Crystal & Case & Method & Remark & Result \\
\hline
4-layer stack of H-MoTe2 in AbA BcB CaC BcB stacking & stacking written from the bottom layer up, anion sites capitalized & HSE06 on r2SCAN+rVV10 geometries & not checked against measurements & Ev(Γ) vs. top-surface vacuum level -5.134 eV; VBM weight on layer 1 from the bottom 4 %; VBM weight on layer 2 from the bottom 32 %; VBM weight on layer 3 from the bottom 50 %; VBM weight on layer 4 from the bottom 13 %; conduction band minimum at 0.60 of the way along Γ–K relative to the top vacuum level -3.775 eV \\
ion-pair production in the gas phase (e + MnBr(CO)3 → Mn(CO)3⁺ + Br⁻ + e) & - & ωB97M-V//ωB97X-D3(BJ) & not checked against measurements & thermodynamic threshold energy at 0 K 6.55 eV \\
a-SiO2 (4.1 Si-CH3/nm²) & Si atom (in a molecule with no bond to the surface; bonded to 3 O and C) of intact adsorbed (3-aminopropyl)triethoxysilane, coverage = 0.69/nm2 & PBEsol ΔSCF on r2SCAN+rVV10 geometries & its lab check passed, but had no case like this; one small patch, and a learned potential made the glass & EB(Si 2p3/2) (adsorbate-free surface E_vac = 0, calibrated to one experimental line) 106.26 eV; Si 2p3/2 relative binding energy (substrate line set to zero) -1.57 eV \\
layered hexagonal AlN doped with 16.7 cat% Lu, held flat & epitaxial constraint: wurtzite-phase (0001), biaxial strain +2%, single quasirandom configuration, Al40Lu8N48 & HSE06 on r2SCAN+rVV10 geometries & this method missed its lab check & calculated electronic band gap (counting any defect levels) 3.37 eV \\
vacuum-separated ZrO2 (101) slab containing 6 cation planes and constructed from the tetragonal structure (space group P42/nmc) & indexed on a 3.6 × 3.6 × 5.2 Å cell, 1×2 cell, bare, doped with 2 Y for Zr and 1 O vacancy per 91 Å² cell, dopants in the middle layers & r2SCAN on r2SCAN+rVV10 geometries & not checked against measurements & dissolution energy of bixbyite Y2O3 with displaced host cations forming monoclinic ZrO2 0.017 eV per Y; magnitude of the doping-induced change in the vacuum-level step 0.22 eV \\
ligand exchange between [SiO(OH)3]⁻ and C2H5NO2 yielding [Si(C2H3NO2)(OH)3]⁻ and H2O in aqueous solution & ligand, in any protonation state: acetohydroxamate & PBE0-D3(BJ)/SMD//B3LYP-D4 with 12 explicit outer waters & not checked against measurements, and ωB97M-V/SMD's mean absolute error on binding constants is 1.8 log units & log Keq at 25 °C -1.8 \\
gaseous SnCl(NH2)3 & name: triamidochlorotin & B2GP-PLYP-D3(BJ)//ωB97X-D3(BJ) & not checked against measurements & vertical ionisation energy (VIE) 9.96 eV; IE_ad 8.83 eV; AEA 0.80 eV; negative-ion vertical detachment energy 2.29 eV \\
WCl5 on beta-Si3N4 (0001) having 6.0 OH/nm² plus 6.0 NH/nm² & associative (non-dissociative) adsorption at 0.67 nm⁻² & r2SCAN+rVV10 & the surface is metastable, as it has a lower form; a bond of the surface opens & Bader net charge on the adsorbed molecule or its fragments -0.26 e; vacuum level shift upon adsorption 0.43 eV; magnitude of the net Hirshfeld spin moment on the adsorbate 0.99 Bohr magnetons \\